Simulation summary

When gaseous PtBr(CO)2 (name: bromodicarbonylplatinum) is calculated with ωB97M-V without VV10//ωB97X-D3(BJ) (remark: not checked against measurements), the α_iso (static, electronic) is 13.5 Å^3.

We ran ωB97M-V without VV10//ωB97X-D3(BJ) on gaseous BCl2(NCO) (name: dichloro(isocyanato)borane) (remark: not checked against measurements) and found that its α_iso (static, electronic) is 9.46 Å^3.

When gaseous MoCl5(NCO) (name: pentachloro(isocyanato)molybdenum) is calculated with ωB97M-V without VV10//ωB97X-D3(BJ) (remark: not checked against measurements), the α_iso (static, electronic) is 24.3 Å^3.

When gaseous HfF(OH)2 (name: fluorodihydroxohafnium) is calculated with ωB97M-V without VV10//ωB97X-D3(BJ) (remark: not checked against measurements), the α_iso (static, electronic) is 8.60 Å^3.

We ran ωB97M-V without VV10//ωB97X-D3(BJ) on gaseous GeH3(NHMe) (name: (methylamino)germane) (remark: not checked against measurements) and found that its α_iso (static, electronic) is 8.18 Å^3.

When gaseous Al(OH2) (name: aquaaluminium) is calculated with ωB97M-V without VV10//ωB97X-D3(BJ) (remark: not checked against measurements; a structure keeps a stray imaginary mode), the α_iso (static, electronic) is 14.6 Å^3.

We ran ωB97M-V without VV10//ωB97X-D3(BJ) on gaseous InMeF2 (name: difluoro(methyl)indium) (remark: not checked against measurements) and found that its α_iso (static, electronic) is 6.76 Å^3.

We ran ωB97M-V without VV10//ωB97X-D3(BJ) on gaseous WF5Cl (name: chloropentafluorotungsten) (remark: not checked against measurements) and found that its α_iso (static, electronic) is 9.16 Å^3.

When gaseous LaFCl2 (name: dichlorofluorolanthanum) is calculated with ωB97M-V without VV10//ωB97X-D3(BJ) (remark: not checked against measurements), the α_iso (static, electronic) is 10.3 Å^3.

When gaseous Hf(NMe2)(OH) (name: (dimethylamido)(hydroxo)hafnium) is calculated with ωB97M-V without VV10//ωB97X-D3(BJ) (remark: not checked against measurements), the α_iso (static, electronic) is 17.0 Å^3.

When gaseous MnCl(CO)4 (name: tetracarbonylchloromanganese) is calculated with ωB97M-V without VV10//ωB97X-D3(BJ) (remark: not checked against measurements), the α_iso (static, electronic) is 15.2 Å^3.

When gaseous GaMePh (name: methyl(phenyl)gallium) is calculated with ωB97M-V without VV10//ωB97X-D3(BJ) (remark: not checked against measurements), the α_iso (static, electronic) is 18.2 Å^3.

We ran ωB97M-V without VV10//ωB97X-D3(BJ) on gaseous Ir(CO)(PH3) (name: carbonyl(phosphine)iridium) (remark: not checked against measurements) and found that its α_iso (static, electronic) is 13.4 Å^3.

When gaseous SbOCl (name: chlorooxoantimony) is calculated with ωB97M-V without VV10//ωB97X-D3(BJ) (remark: not checked against measurements), the α_iso (static, electronic) is 8.25 Å^3.

When gaseous HNO (name: nitroxyl) is calculated with ωB97M-V without VV10//ωB97X-D3(BJ) (remark: not checked against measurements), the α_iso (static, electronic) is 2.18 Å^3.

When gaseous CoF (name: cobalt monofluoride) is calculated with ωB97M-V without VV10//ωB97X-D3(BJ) (remark: not checked against measurements; a ground state's spin is unsure; spin-contaminated), the α_iso (static, electronic) is 6.28 Å^3.